Simulation summary

[r2SCAN on HSE06 geometries] o-hafnium(IV) oxide (No. 29), defect pair of titanium incorporated on the hafnium sublattice and zirconium incorporated on the hafnium sublattice, charge -2, spin 1, about C1 symmetry, nucleus: O with 3 Hf at 2.11 to 2.17 Å and 1 Ti at 2.19 Å, 2.19 Å from the atom with the most spin (remark: the electron may be partly the host's own): quadrupole coupling eQVzz/h of ¹⁷O = -1.34 MHz, net spin on the atom (in its Voronoi cell) = 0.030 electrons